Relaxed structures from a DFT study of Re on Al's site in InAl7N8 (Cm)

They can include metastable forms and reference structures, such as a clean host or a free molecule. Learned potentials proposed many of the starting structures, and made any amorphous part.

A periodic cell (Al27In4N32Re, charge -1, net moment 3 μB), relaxed in HSE06:
64
Lattice="-5.0701 6.3149 5.4776 5.0701 6.3149 -5.4776 -5.1002 6.3149 -5.4806" pbc="T T T"
Al -0.036 11.013 -8.18
N -0.723 9.454 -7.441
Al -2.625 9.427 -7.279
Al 2.523 9.44 -7.269
Al -2.533 12.589 -7.269
N -0.622 12.587 -7.263
Al -2.644 15.755 -7.267
In -0.087 9.383 -5.451
N -3.375 9.713 -5.511
In -5.043 6.309 -5.435
N 1.927 6.259 -5.427
N 2.056 9.434 -5.44
In -5.097 12.575 -5.435
N -2.994 12.629 -5.435
Al -0.047 12.587 -5.418
N -3.184 15.73 -5.412
Al -5.132 15.753 -5.408
Re -2.553 8.059 -4.789
Al 2.483 7.849 -4.486
Al -2.563 11.074 -4.465
Al -2.557 14.18 -4.49
N -5.742 17.243 -4.451
N -0.547 7.63 -4.403
N -5.803 7.967 -4.43
N -5.835 10.932 -4.412
N -0.678 11.117 -4.436
N -5.763 14.275 -4.443
N -3.197 4.686 -2.682
Al -0.023 4.706 -2.692
N 1.895 4.724 -2.701
Al -0.031 7.809 -2.658
N 1.886 7.836 -2.661
Al -5.106 7.88 -2.688
Al -5.125 10.991 -2.696
N -3.206 11.018 -2.67
Al -0.033 11.03 -2.685
Al -5.112 14.191 -2.699
N -3.198 14.189 -2.682
N -3.245 7.89 -2.534
N -0.729 6.251 -1.896
N -5.83 9.442 -1.923
N -0.717 12.595 -1.907
N -0.636 3.115 -1.798
Al -2.626 6.295 -1.799
Al -2.507 9.427 -1.811
N -0.581 9.43 -1.78
Al -7.577 12.604 -1.816
N -5.658 12.589 -1.803
Al -2.608 12.599 -1.784
In -5.048 9.402 0.003
N -2.95 9.452 0.045
N -8.01 12.446 -0.019
Al -0.159 3.159 0.066
N -3.178 6.271 0.066
Al -5.085 12.527 0.051
Al -2.6 4.7 0.992
N -5.75 7.741 1.037
Al -2.544 7.858 0.967
Al -7.602 10.969 1.001
Al -2.521 11.018 0.985
N -5.725 11.067 1.038
N -3.2 4.714 2.795
Al -5.109 7.839 2.783
N -3.197 7.842 2.763

A periodic cell (Al27In4N32Re, charge +1, net moment 3 μB), relaxed in HSE06:
64
Lattice="-5.0701 6.3149 5.4776 5.0701 6.3149 -5.4776 -5.1002 6.3149 -5.4806" pbc="T T T"
Al -0.034 11.049 -8.192
N -0.735 9.482 -7.421
Al -2.623 9.491 -7.33
Al -2.521 12.639 -7.288
N -0.602 12.639 -7.28
Al -2.636 15.804 -7.296
In 0.013 9.491 -5.488
N 2.112 9.473 -5.464
N -3.229 9.574 -5.458
In -5.089 12.644 -5.475
N -2.986 12.651 -5.463
N 1.933 6.324 -5.444
Al -0.042 12.641 -5.427
Al -5.119 15.792 -5.426
N -3.173 15.785 -5.444
N -0.65 7.736 -4.484
Re -2.592 7.931 -4.506
Al 2.552 7.896 -4.517
N -5.71 8.001 -4.466
N -5.773 10.968 -4.461
Al -2.544 11.103 -4.488
N -0.667 11.155 -4.464
Al -2.547 14.219 -4.516
N -5.754 14.324 -4.46
N -5.742 17.271 -4.458
N -3.185 4.738 -2.709
Al -0.018 4.768 -2.719
N 1.897 4.774 -2.703
Al -5.159 7.929 -2.684
Al -0.005 7.886 -2.686
N 1.9 7.885 -2.713
Al -5.104 11.039 -2.726
N -3.19 11.06 -2.696
Al -0.017 11.08 -2.721
Al -5.098 14.239 -2.722
N -3.185 14.245 -2.708
N -3.232 7.972 -2.596
N -0.727 6.331 -1.951
N -0.712 12.641 -1.952
N -5.822 9.496 -1.945
Al -7.561 12.625 -1.882
Al -2.505 3.167 -1.827
N -0.588 3.173 -1.815
Al -2.611 6.307 -1.781
Al -2.486 9.535 -1.785
N -0.572 9.484 -1.807
N -5.651 12.636 -1.828
Al -2.604 12.655 -1.821
N -8.005 12.557 -0.053
Al -0.092 3.196 0.032
N -3.162 6.327 0.046
In -5.058 9.463 -0.007
N -2.957 9.498 0.035
Al -5.07 12.576 -0.001
Al -2.545 4.747 0.962
N -5.738 7.795 1.018
Al -2.53 7.911 0.963
Al -7.593 11.005 0.967
N -5.722 11.149 1.011
Al -2.525 11.066 0.974
N -3.18 4.757 2.757
Al -5.089 7.889 2.759
N -3.171 7.886 2.776
In -5.056 6.301 5.463

A periodic cell (Al27In4N32Re, charge +1, net moment 1 μB), relaxed in HSE06 with forces of up to 0.11 eV/Å left:
64
Lattice="-5.0701 6.3149 5.4776 5.0701 6.3149 -5.4776 -5.1002 6.3149 -5.4806" pbc="T T T"
Al -0.034 11.049 -8.188
N -0.723 9.483 -7.419
Al -2.606 9.501 -7.333
Al -2.525 12.639 -7.293
N -0.603 12.637 -7.281
Al -2.63 15.801 -7.298
In -0.005 9.454 -5.468
N 2.118 9.476 -5.466
N -3.228 9.565 -5.478
In -5.082 12.646 -5.468
N -2.981 12.654 -5.464
Al -0.023 6.298 -5.448
N 1.927 6.333 -5.442
Al -0.034 12.638 -5.429
Al -5.111 15.791 -5.426
N -3.165 15.789 -5.444
N -0.709 7.753 -4.456
Re -2.749 7.884 -4.502
Al 2.563 7.904 -4.515
N -5.681 8.008 -4.466
N -5.768 10.968 -4.458
Al -2.521 11.109 -4.508
N -0.653 11.154 -4.466
Al -2.538 14.219 -4.516
N -5.752 14.328 -4.459
N -5.749 17.264 -4.454
N -3.186 4.742 -2.708
Al -0.019 4.767 -2.719
N 1.896 4.772 -2.706
Al -5.146 7.919 -2.677
Al -0.022 7.878 -2.705
N 1.9 7.888 -2.715
Al -5.093 11.039 -2.725
N -3.174 11.049 -2.707
Al -0.009 11.081 -2.721
Al -5.095 14.241 -2.72
N -3.184 14.244 -2.713
N -3.199 7.961 -2.594
N -0.718 12.643 -1.962
N -0.717 6.322 -1.937
N -5.811 9.491 -1.949
Al -7.55 12.63 -1.897
Al -2.509 3.167 -1.827
N -0.596 3.17 -1.826
Al -2.592 6.298 -1.772
Al -2.457 9.544 -1.767
N -0.557 9.489 -1.802
N -5.645 12.637 -1.823
Al -2.612 12.655 -1.826
N -8.029 12.567 -0.056
Al -0.086 3.206 0.015
N -3.156 6.327 0.047
In -5.065 9.473 -0.003
N -2.963 9.498 0.032
In -0.014 12.599 -0.023
Al -2.542 4.745 0.959
N -5.731 7.794 1.016
Al -2.528 7.913 0.959
Al -7.596 11.004 0.975
Al -2.534 11.07 0.973
N -5.731 11.156 1.013
N -3.168 4.761 2.762
Al -5.085 7.89 2.757
N -3.163 7.894 2.773

A periodic cell (Al27In4N32Re, charge +4), relaxed in DD-RSH-CAM with forces of up to 0.23 eV/Å left:
64
Lattice="-5.0701 6.3149 5.4776 5.0701 6.3149 -5.4776 -5.1002 6.3149 -5.4806" pbc="T T T"
Al -0.038 11.039 -8.204
Al -2.59 9.469 -7.43
N -0.73 9.465 -7.433
Al -2.521 12.615 -7.295
N -0.59 12.628 -7.291
Al -2.617 15.8 -7.295
N 2.133 9.461 -5.461
In 0.065 9.568 -5.545
In -5.086 12.632 -5.471
N -2.983 12.623 -5.477
N -3.168 15.796 -5.453
N 1.917 6.318 -5.448
N -2.996 6.39 -5.422
N -3.116 9.394 -5.414
Al -0.036 12.652 -5.434
Al -5.114 15.777 -5.416
N -0.793 7.821 -4.465
Re -2.582 7.895 -4.518
Al 2.52 7.889 -4.506
N -5.747 7.985 -4.469
N -5.752 10.946 -4.467
Al -2.498 11.163 -4.457
N -0.65 11.153 -4.461
Al -2.546 14.205 -4.527
N -5.756 14.312 -4.468
N -5.757 17.243 -4.456
N -3.161 7.899 -2.792
N -3.192 4.703 -2.702
Al -0.017 4.763 -2.723
N 1.892 4.752 -2.708
Al -5.247 7.901 -2.706
N 1.891 7.879 -2.709
Al -5.106 11.019 -2.73
N -3.189 11.042 -2.71
Al 0.004 11.076 -2.721
Al -5.094 14.227 -2.74
N -3.191 14.224 -2.722
Al 0.018 7.894 -2.596
N -0.722 6.328 -1.962
N -5.797 9.473 -1.953
N -0.715 12.63 -1.979
Al -7.562 12.637 -1.947
Al -2.502 3.125 -1.837
N -0.579 3.163 -1.821
Al -2.572 6.201 -1.756
N -0.577 9.488 -1.806
Al -2.454 9.598 -1.753
N -5.677 12.63 -1.812
Al -2.612 12.656 -1.841
Al -0.214 3.161 0.022
N -3.155 6.312 0.029
In -5.086 9.465 0.003
N -2.979 9.473 0.009
Al -5.05 12.539 -0.035
In -0.142 12.596 -0.024
Al -2.524 7.895 0.933
Al -2.529 4.742 0.971
N -5.745 7.79 1.012
Al -7.602 10.948 1.017
Al -2.545 11.037 0.969
N -5.756 11.19 1.005
Al -5.092 7.88 2.741
N -3.163 4.759 2.778
N -3.174 7.875 2.755

A periodic cell (Al27In4N32Re, charge +3, net moment 1 μB), relaxed in DD-RSH-CAM:
64
Lattice="-5.0701 6.3149 5.4776 5.0701 6.3149 -5.4776 -5.1002 6.3149 -5.4806" pbc="T T T"
Al -0.039 11.037 -8.2
Al -2.603 9.476 -7.399
N -0.736 9.469 -7.432
Al -2.522 12.623 -7.297
N -0.596 12.628 -7.291
Al -2.622 15.793 -7.3
In 0.042 9.529 -5.526
N 2.124 9.463 -5.461
In -5.089 12.634 -5.474
N -2.984 12.628 -5.475
N -3.167 15.79 -5.452
N -2.965 6.334 -5.447
N 1.92 6.32 -5.446
N -3.161 9.455 -5.413
Al -0.038 12.644 -5.434
Al -5.116 15.777 -5.425
N -0.755 7.799 -4.469
Re -2.609 7.889 -4.534
Al 2.534 7.893 -4.51
N -5.73 7.99 -4.471
N -5.754 10.947 -4.468
Al -2.508 11.139 -4.474
N -0.651 11.151 -4.464
Al -2.546 14.204 -4.524
N -5.756 14.314 -4.466
N -5.752 17.246 -4.459
N -3.192 4.711 -2.703
Al -0.022 4.762 -2.723
N 1.89 4.756 -2.708
Al -5.203 7.903 -2.703
N -3.189 7.935 -2.746
N 1.888 7.877 -2.716
Al -5.105 11.021 -2.729
N -3.186 11.042 -2.708
Al -0.003 11.071 -2.724
Al -5.098 14.229 -2.735
N -3.19 14.227 -2.717
Al -0.002 7.879 -2.642
N -0.727 6.322 -1.956
N -5.802 9.473 -1.955
N -0.712 12.63 -1.973
Al -7.565 12.631 -1.926
Al -2.503 3.135 -1.83
N -0.583 3.162 -1.821
Al -2.586 6.236 -1.77
N -0.574 9.48 -1.811
Al -2.464 9.561 -1.77
N -5.673 12.629 -1.814
Al -2.611 12.65 -1.837
Al -0.152 3.168 0.022
N -3.157 6.317 0.03
In -5.083 9.467 -0.001
N -2.975 9.476 0.012
Al -5.062 12.57 -0.014
In -0.106 12.598 -0.022
Al -2.527 7.899 0.941
Al -2.531 4.74 0.964
N -5.743 7.788 1.012
Al -7.601 10.962 1.006
Al -2.542 11.041 0.966
N -5.747 11.18 1.006
Al -5.093 7.88 2.744
N -3.166 4.757 2.772
N -3.174 7.877 2.763

A periodic cell (Al27In4N32Re, charge +2, net moment 2 μB), relaxed in DD-RSH-CAM:
64
Lattice="-5.0701 6.3149 5.4776 5.0701 6.3149 -5.4776 -5.1002 6.3149 -5.4806" pbc="T T T"
Al -0.036 11.035 -8.2
Al -2.603 9.483 -7.38
N -0.729 9.469 -7.431
Al -2.524 12.626 -7.3
N -0.601 12.626 -7.289
Al -2.627 15.791 -7.302
N -3.182 9.505 -5.464
In 0.029 9.499 -5.504
N 2.124 9.465 -5.464
In -5.091 12.636 -5.478
N -2.986 12.638 -5.475
N -3.169 15.79 -5.452
N 1.92 6.32 -5.447
Al -0.038 12.636 -5.434
Al -5.119 15.778 -5.427
N -0.718 7.778 -4.475
Re -2.647 7.925 -4.518
Al 2.549 7.891 -4.518
N -5.704 7.992 -4.472
N -5.758 10.95 -4.467
Al -2.519 11.129 -4.491
N -0.657 11.15 -4.468
Al -2.545 14.21 -4.523
N -5.757 14.315 -4.465
N -5.758 17.247 -4.459
N -3.189 4.717 -2.708
Al -0.021 4.759 -2.725
N 1.893 4.759 -2.713
Al -5.18 7.904 -2.694
N -3.196 7.914 -2.677
Al -0.01 7.879 -2.681
N 1.894 7.877 -2.72
Al -5.105 11.024 -2.728
N -3.185 11.034 -2.712
Al -0.012 11.072 -2.726
Al -5.1 14.226 -2.731
N -3.19 14.227 -2.717
N -0.719 6.319 -1.956
N -5.808 9.474 -1.954
N -0.721 12.629 -1.972
Al -7.567 12.626 -1.89
Al -2.506 3.143 -1.832
N -0.587 3.16 -1.823
Al -2.588 6.256 -1.775
Al -2.473 9.538 -1.771
N -0.577 9.477 -1.811
N -5.665 12.626 -1.819
Al -2.614 12.644 -1.832
Al -0.121 3.178 0.018
N -3.156 6.312 0.037
In -5.08 9.466 -0.002
N -2.974 9.475 0.019
N -8.053 12.615 0
Al -5.086 12.589 0.008
In -0.056 12.591 -0.027
Al -2.533 4.737 0.966
N -5.74 7.785 1.011
Al -2.529 7.895 0.951
Al -7.601 10.994 0.983
Al -2.539 11.048 0.962
N -5.739 11.164 1.009
Al -5.093 7.877 2.748
N -3.172 4.755 2.771
N -3.172 7.877 2.767

A periodic cell (Al27In4N32Re, charge +1, net moment 1 μB), relaxed in DD-RSH-CAM:
64
Lattice="-5.0701 6.3149 5.4776 5.0701 6.3149 -5.4776 -5.1002 6.3149 -5.4806" pbc="T T T"
Al -0.032 11.043 -8.193
Al -2.601 9.499 -7.366
N -0.721 9.479 -7.422
Al -2.526 12.638 -7.294
N -0.606 12.63 -7.279
Al -2.631 15.801 -7.296
Al -0.044 6.289 -5.454
In 0.004 9.464 -5.468
N 2.119 9.476 -5.464
N -3.221 9.57 -5.498
In -5.087 12.647 -5.473
N -2.982 12.655 -5.466
N 1.92 6.328 -5.446
Al -0.033 12.636 -5.428
Al -5.112 15.794 -5.422
N -3.163 15.798 -5.444
N -0.706 7.751 -4.474
Al 2.555 7.897 -4.522
N -5.691 8.002 -4.469
Re -2.73 8.015 -4.458
N -5.764 10.962 -4.463
Al -2.517 11.125 -4.5
N -0.654 11.158 -4.465
Al -2.539 14.223 -4.518
N -5.75 14.328 -4.46
N -5.751 17.266 -4.455
N -3.184 4.734 -2.709
Al -0.016 4.765 -2.723
N 1.898 4.774 -2.713
Al -5.175 7.911 -2.682
Al -0.019 7.886 -2.716
N 1.901 7.885 -2.717
Al -5.101 11.033 -2.727
N -3.179 11.039 -2.71
Al -0.012 11.082 -2.719
Al -5.095 14.235 -2.723
N -3.184 14.238 -2.714
N -3.218 7.923 -2.596
N -0.718 12.639 -1.957
N -0.713 6.325 -1.948
N -5.812 9.485 -1.949
Al -7.555 12.631 -1.856
Al -2.51 3.161 -1.83
N -0.595 3.169 -1.826
Al -2.585 6.274 -1.768
Al -2.463 9.535 -1.767
N -0.565 9.483 -1.804
N -5.647 12.632 -1.83
Al -2.608 12.651 -1.82
Al -0.111 3.196 0.013
In -5.066 9.469 -0.002
N -2.96 9.489 0.031
In -10.145 12.603 -0.023
N -8.007 12.604 -0.019
N -3.151 6.32 0.05
Al -2.538 4.742 0.971
N -5.732 7.789 1.015
Al -2.523 7.907 0.964
Al -7.588 11.034 0.967
N -5.722 11.148 1.016
Al -2.53 11.07 0.963
N -3.172 4.763 2.773
Al -5.09 7.883 2.756
N -3.167 7.888 2.775

A periodic cell (Al27In4N32Re), relaxed in DD-RSH-CAM with forces of up to 0.13 eV/Å left:
64
Lattice="-5.0701 6.3149 5.4776 5.0701 6.3149 -5.4776 -5.1002 6.3149 -5.4806" pbc="T T T"
Al -0.028 11.048 -8.19
N -0.721 9.483 -7.425
Al -2.606 9.514 -7.337
Al -2.524 12.643 -7.294
N -0.611 12.629 -7.279
Al -2.633 15.795 -7.3
In -0.027 9.437 -5.456
N 2.107 9.477 -5.467
N -3.241 9.64 -5.517
In -5.083 12.645 -5.469
N -2.979 12.667 -5.464
Al -0.054 6.305 -5.443
N 1.93 6.33 -5.447
Al -0.03 12.633 -5.43
Al -5.111 15.796 -5.423
N -3.162 15.782 -5.442
N -0.707 7.741 -4.466
Al 2.565 7.904 -4.523
N -5.673 8.016 -4.467
Re -2.832 7.961 -4.5
N -5.771 10.964 -4.461
Al -2.519 11.113 -4.514
N -0.651 11.159 -4.465
Al -2.534 14.222 -4.515
N -5.749 14.329 -4.458
N -5.746 17.269 -4.453
N -3.18 4.741 -2.708
Al -0.016 4.765 -2.723
N 1.898 4.782 -2.717
Al -5.126 7.915 -2.677
Al -0.037 7.877 -2.734
N 1.899 7.885 -2.719
Al -5.097 11.03 -2.729
N -3.174 11.041 -2.708
Al -0.014 11.08 -2.72
Al -5.096 14.238 -2.72
N -3.183 14.24 -2.712
N -3.23 7.943 -2.526
N -0.715 12.641 -1.956
N -0.711 6.319 -1.94
N -5.818 9.488 -1.95
Al -7.554 12.618 -1.865
Al -2.513 3.168 -1.823
N -0.601 3.168 -1.828
Al -2.59 6.311 -1.773
Al -2.464 9.511 -1.772
N -0.559 9.484 -1.801
N -5.642 12.631 -1.836
Al -2.605 12.648 -1.82
N -8.008 12.527 -0.06
Al -0.066 3.209 0.01
In -5.055 9.468 -0.01
N -2.952 9.498 0.043
In -10.126 12.608 -0.02
N -3.151 6.321 0.059
Al -2.543 4.737 0.964
N -5.726 7.791 1.015
Al -2.523 7.911 0.969
Al -7.584 11.022 0.962
N -5.715 11.14 1.016
Al -2.524 11.077 0.966
N -3.175 4.754 2.76
Al -5.087 7.886 2.761
N -3.164 7.892 2.782

A periodic cell (Al27In4N32Re, charge -2), relaxed in DD-RSH-CAM with forces of up to 0.27 eV/Å left:
64
Lattice="-5.0701 6.3149 5.4776 5.0701 6.3149 -5.4776 -5.1002 6.3149 -5.4806" pbc="T T T"
Al -0.007 11.068 -8.243
N -0.655 9.503 -7.526
Al -2.548 9.428 -7.39
Al 2.509 9.484 -7.31
Al -2.51 12.621 -7.3
N -0.603 12.631 -7.302
Al -2.62 15.8 -7.298
N -3.485 9.836 -5.63
N 1.9 6.306 -5.457
In -4.997 6.4 -5.458
In -0.163 9.45 -5.473
N 2.048 9.486 -5.477
In -5.052 12.591 -5.475
N -2.946 12.647 -5.453
Al -5.114 15.808 -5.454
Al -0.07 6.305 -5.439
N -3.159 15.78 -5.447
Re -2.721 8.422 -4.856
Al 2.422 7.89 -4.508
Al -2.527 14.224 -4.534
N -5.728 14.311 -4.501
N -5.727 17.302 -4.507
N -0.575 7.718 -4.432
N -5.886 7.988 -4.437
N -5.84 10.973 -4.444
Al -2.463 11.102 -4.441
N -0.583 11.242 -4.446
N 1.927 4.748 -2.752
Al -5.08 14.231 -2.754
N -3.175 4.728 -2.728
Al 0 4.74 -2.727
Al -5.089 7.92 -2.744
Al -0.034 7.865 -2.715
N 1.885 7.874 -2.667
Al -5.119 11.05 -2.731
N -3.203 11.099 -2.682
Al 0.012 11.098 -2.699
N -3.175 14.226 -2.728
N -3.22 7.876 -2.609
N -5.8 9.485 -1.963
N -0.693 6.288 -1.934
Al -2.486 9.451 -1.933
N -0.702 12.657 -1.929
N -0.654 3.153 -1.846
Al -2.59 6.321 -1.848
N -0.56 9.488 -1.824
Al -7.566 12.692 -1.796
N -5.654 12.652 -1.839
Al -2.596 12.654 -1.796
Al -0.264 3.163 0.037
Al -5.072 6.348 0.014
N -3.14 6.317 0.008
In -5.014 9.475 -0.037
N -2.914 9.49 -0.036
N -7.992 12.541 -0.012
Al -2.507 7.899 0.892
Al -2.502 11.066 0.918
Al -2.606 4.75 0.964
N -5.724 7.811 0.987
Al -7.587 11.051 0.953
N -5.708 11.119 1.009
Al -5.095 7.887 2.737
N -3.18 7.881 2.669
N -3.164 4.771 2.784

A periodic cell (Al27In4N32Re, charge -3, net moment 3 μB), relaxed in DD-RSH-CAM with forces of up to 0.12 eV/Å left:
64
Lattice="-5.0701 6.3149 5.4776 5.0701 6.3149 -5.4776 -5.1002 6.3149 -5.4806" pbc="T T T"
Al -0.003 11.047 -8.213
N -0.705 9.49 -7.507
Al -2.609 9.466 -7.315
Al -2.49 12.615 -7.253
N -0.591 12.599 -7.267
Al -2.587 15.804 -7.25
N -3.357 9.929 -5.635
In -0.264 9.366 -5.452
N 1.99 9.518 -5.502
In -5.051 12.562 -5.464
In -5.074 6.447 -5.446
N -2.954 12.689 -5.42
Al -5.089 15.798 -5.431
N -3.143 15.78 -5.403
Re -2.887 8.122 -4.893
Al 2.187 7.866 -4.487
Al -2.519 11.107 -4.497
Al -2.519 14.229 -4.504
N -5.711 14.295 -4.488
N -5.688 17.287 -4.487
N 0.155 7.67 -4.413
N -6.035 8.001 -4.396
N -5.817 10.931 -4.443
N -0.638 11.178 -4.447
N 1.926 4.776 -2.765
N -3.168 4.725 -2.709
Al 0.007 4.748 -2.721
Al -5.156 7.917 -2.739
Al -5.1 11.024 -2.737
N -3.183 11.039 -2.72
Al 0.013 11.065 -2.708
Al -5.084 14.226 -2.731
N -3.171 14.217 -2.706
Al 0.067 7.851 -2.641
N -3.281 7.897 -2.534
N 1.956 7.879 -2.505
N -0.678 12.628 -1.954
N -0.711 6.298 -1.929
Al -2.489 9.434 -1.878
N -5.783 9.501 -1.92
Al -2.545 3.165 -1.789
N -0.632 3.151 -1.84
Al -2.611 6.329 -1.823
N -0.559 9.467 -1.806
N -5.635 12.624 -1.839
Al -2.56 12.606 -1.838
Al -7.561 12.662 -1.81
N -3.074 12.489 -0.064
Al -5.072 6.305 0.043
N -3.136 6.302 0.044
In -4.989 9.445 -0.005
N -2.893 9.461 0.001
N -8.008 12.444 -0.038
Al -5.012 12.547 0.011
Al -0.124 3.104 0.056
Al -2.49 7.879 0.923
Al -2.458 11.039 0.93
Al -2.586 4.697 0.953
N -5.71 7.784 1.014
Al -7.576 11.022 0.983
N -5.698 11.112 1.012
N -3.163 7.881 2.694
N -3.161 4.746 2.78
Al -5.07 7.879 2.767

A periodic cell (Al27In4N32Re, charge -4, net moment 2 μB), relaxed in DD-RSH-CAM with forces of up to 0.11 eV/Å left:
64
Lattice="-5.0701 6.3149 5.4776 5.0701 6.3149 -5.4776 -5.1002 6.3149 -5.4806" pbc="T T T"
Al -0.004 11.045 -8.208
N -0.71 9.484 -7.506
Al -2.609 9.509 -7.356
Al -2.484 12.615 -7.251
N -0.584 12.603 -7.274
Al -2.584 15.801 -7.247
N -3.343 10.027 -5.761
N 1.924 9.518 -5.498
In -5.022 12.523 -5.455
In -5.062 6.484 -5.439
In -0.399 9.325 -5.403
Al -5.117 9.376 -5.381
N -2.932 12.703 -5.408
Al -5.082 15.798 -5.434
N -3.136 15.794 -5.398
Re -2.953 8.203 -4.73
Al 2.147 7.862 -4.496
Al -2.5 11.062 -4.517
Al -2.507 14.238 -4.5
N -5.698 14.283 -4.494
N -5.676 17.291 -4.495
N 0.159 7.633 -4.395
N -5.823 10.909 -4.44
N -0.618 11.202 -4.444
N 1.928 4.798 -2.821
Al -5.142 7.933 -2.797
N -3.168 4.718 -2.704
Al 0.011 4.732 -2.714
Al -5.099 11.017 -2.744
N -3.19 11.056 -2.727
Al 0.019 11.071 -2.711
Al -5.082 14.226 -2.73
N -3.171 14.222 -2.708
Al 0.066 7.838 -2.627
N -3.258 7.855 -2.529
N 1.939 7.882 -2.479
N -0.674 12.629 -1.953
N -0.704 6.281 -1.914
Al -2.474 9.432 -1.936
N -5.777 9.494 -1.923
Al -2.559 12.609 -1.852
N -0.637 3.139 -1.835
Al -2.548 3.159 -1.763
Al -2.598 6.302 -1.803
N -0.548 9.469 -1.807
N -5.645 12.625 -1.837
Al -7.566 12.67 -1.789
N -3.096 12.476 -0.094
Al -5.068 6.308 0.037
In -4.973 9.447 -0.013
N -2.876 9.451 -0.025
N -8 12.491 -0.015
Al -5.019 12.53 0.01
N -3.129 6.299 0.053
Al -2.477 7.876 0.92
Al -2.448 11.046 0.893
Al -2.593 4.674 0.951
N -5.695 7.794 1.013
Al -7.582 11.043 0.983
N -5.705 11.101 1.014
N -1.025 1.656 1.084
N -3.155 7.89 2.702
N -3.154 4.751 2.792
Al -5.07 7.886 2.774

A periodic cell (Al27In4N32Re, net moment 2 μB), relaxed in DD-RSH-CAM with forces of up to 0.12 eV/Å left:
64
Lattice="-5.0701 6.3149 5.4776 5.0701 6.3149 -5.4776 -5.1002 6.3149 -5.4806" pbc="T T T"
Al -0.031 11.048 -8.194
N -0.725 9.482 -7.429
Al -2.618 9.49 -7.342
Al -2.528 12.631 -7.285
N -0.613 12.628 -7.274
Al -2.636 15.806 -7.297
Al -0.051 6.297 -5.454
N 1.925 6.334 -5.45
In -0.03 9.442 -5.461
N 2.104 9.473 -5.477
N -3.241 9.575 -5.547
In -5.079 12.641 -5.464
N -2.978 12.641 -5.457
Al -0.04 12.626 -5.425
Al -5.109 15.803 -5.421
N -3.164 15.788 -5.443
Al 2.557 7.903 -4.525
N -5.688 8.014 -4.46
N -5.769 10.956 -4.465
Al -2.539 11.049 -4.515
N -0.665 11.152 -4.466
Al -2.537 14.214 -4.523
N -5.749 14.332 -4.465
N -5.738 17.285 -4.459
N -0.67 7.734 -4.446
Re -2.732 7.963 -4.352
N -3.183 4.744 -2.717
Al -0.019 4.767 -2.727
N 1.896 4.78 -2.718
Al -5.167 7.916 -2.664
Al -0.012 7.882 -2.707
N 1.911 7.884 -2.711
Al -5.101 11.035 -2.729
N -3.188 11.056 -2.704
Al -0.014 11.082 -2.725
Al -5.095 14.241 -2.726
N -3.184 14.244 -2.72
N -3.239 7.953 -2.464
N -0.716 12.643 -1.957
N -0.716 6.322 -1.935
N -5.821 9.494 -1.942
Al -7.557 12.63 -1.89
Al -2.514 3.167 -1.835
N -0.604 3.169 -1.835
Al -2.596 6.286 -1.755
Al -2.461 9.544 -1.776
N -0.552 9.49 -1.794
N -5.642 12.638 -1.844
Al -2.607 12.655 -1.825
N -7.994 12.569 -0.111
Al -0.067 3.199 0.006
In -5.049 9.473 -0.006
N -2.947 9.514 0.043
In -10.107 12.625 -0.023
N -3.155 6.313 0.061
Al -7.595 11.051 0.937
Al -2.542 4.729 0.958
N -5.73 7.791 1.007
Al -2.524 7.917 0.955
N -5.727 11.148 1.011
Al -2.52 11.085 0.967
N -3.177 4.75 2.744
Al -5.089 7.885 2.75
N -3.171 7.89 2.75

A periodic cell (Al27In4N32Re, charge -2, net moment 2 μB), relaxed in DD-RSH-CAM:
64
Lattice="-5.0701 6.3149 5.4776 5.0701 6.3149 -5.4776 -5.1002 6.3149 -5.4806" pbc="T T T"
Al -0.02 11.069 -8.233
N -0.695 9.512 -7.507
Al -2.604 9.478 -7.329
Al -2.522 12.634 -7.301
N -0.617 12.633 -7.299
Al -2.635 15.806 -7.3
N -3.431 9.834 -5.604
In -4.973 6.409 -5.458
In -0.144 9.438 -5.465
N 2.04 9.488 -5.481
In -5.071 12.605 -5.474
N -2.966 12.668 -5.461
Al -5.118 15.813 -5.452
N -3.168 15.775 -5.447
Re -2.591 8.248 -4.905
Al 2.446 7.898 -4.521
Al -2.51 11.094 -4.488
N -0.622 11.225 -4.457
Al -2.536 14.226 -4.531
N -5.737 14.323 -4.493
N -5.716 17.315 -4.506
N -0.522 7.658 -4.445
N -5.856 8.013 -4.448
N -5.843 10.977 -4.447
N 1.914 4.777 -2.757
N -3.182 4.738 -2.726
Al -0.007 4.755 -2.731
Al -5.117 7.933 -2.728
Al -0.03 7.859 -2.718
N 1.888 7.884 -2.68
Al -5.12 11.048 -2.739
N -3.201 11.087 -2.704
Al -0.011 11.096 -2.711
Al -5.095 14.246 -2.745
N -3.182 14.238 -2.724
N -3.275 7.926 -2.549
N -5.823 9.501 -1.958
N -0.717 6.299 -1.933
Al -2.493 9.465 -1.902
N -5.649 12.646 -1.852
N -0.696 12.658 -1.927
Al -2.551 3.178 -1.826
N -0.644 3.167 -1.841
Al -2.616 6.349 -1.845
N -0.566 9.485 -1.826
Al -7.567 12.662 -1.837
Al -2.59 12.653 -1.815
Al -0.183 3.189 0.034
Al -5.088 6.342 0.019
N -3.152 6.324 0.022
In -5.01 9.452 -0.044
N -2.911 9.506 -0.015
N -7.954 12.487 -0.044
Al -5.099 12.574 0.019
N -3.143 12.619 0.005
Al -2.514 7.913 0.912
Al -2.494 11.077 0.928
Al -2.604 4.747 0.954
N -5.73 7.804 0.998
Al -7.572 11.021 0.958
N -5.698 11.096 1.004
Al -5.094 7.894 2.746
N -3.18 7.895 2.698
N -3.184 4.767 2.766
